DFT results

Formula	Case	Method	Remark	Result
a-InGaZnO<sub>4</sub> at a low density of 5.24 g/cm³	O atom (neighbours Zn at 1.86 Å (which has 4 O), Zn at 1.91 Å (4 O), In at 2.11 Å (5 O)), defect-free, quenched sample 3, 1 eV broadening, energy scale calibrated to ZnO's measured peak	r2SCAN with half a core hole	not checked against measurements; a learned potential made the glass	σ<sub>peak</sub> (O K-edge absorption, 1st of 2 peaks) 0.88 Mb; O K-edge XAS peak cross-section (peak 2 of 2) 1.12 Mb
Si(100)-(2×1):H with one H per dimer atom	reaction [C4H9O3P]H* + Hf(NMe2)4 → [C4H9O3P]Hf(NMe2)3* + HNMe2 (Hf(NMe2)4 = tetrakis(dimethylamido)hafnium) at a full inhibitor layer of butylphosphonic acid (bound by BuPO3H2 + H* → PC4H10O3* + H2; 5.1 per nm²), less one molecule per cell,, 1.18 nm² cell	HSE06-D3(BJ)//r2SCAN+rVV10	not checked against measurements	apparent activation energy relative to the separated reactants 0.82 eV; E<sub>a</sub> from the adsorbed state 1.51 eV; E(adsorbed products) − E(separated reactants) 0.01 eV; E(separated products) − E(separated reactants) -0.54 eV
aqueous GeH(GeH<sub>3</sub>)<sub>2</sub>–H + F⁻ reaction (Ge–H scission, cluster model of germanium)	2 further explicit waters, etchant at 1 mol/L, direct path with no adduct	ωB97M-V/SMD//B3LYP-D4	this method missed its lab check; ωB97M-V's barriers for Ge and SiGe are far above those from measured etch rates	Gibbs free energy barrier at 25 °C (largest rise from the reactants or any preceding minimum) 165.4 kJ/mol; log10 of the per-bond transition state theory rate in s⁻¹ at 25 °C in 1 M etchant -16.2; log_10 of the per-bond second-order Eyring rate constant (M⁻¹ s⁻¹) at 25 °C in the dilute limit -16.2
interstitial H at the coincidence interface of Al3Sc(111) with Si-terminated 3C-SiC(111)	most stable site, one solute atom per 1.16 nm², matched at 4:13 surface cells, rotated by 13.9°, SiC strained by 4.1% and 4.1%	r2SCAN	an idealized interface, with no sites tried inside the SiC	r<sub>min</sub>(H–Si) measured from the solute 1.47 Å; r<sub>min</sub>(H–Sc) measured from the solute 1.80 Å; atoms-in-molecules (AIM) charge of the H solute atom -0.80 e; site volume of the H solute from Voronoi tessellation 12.4 Å^3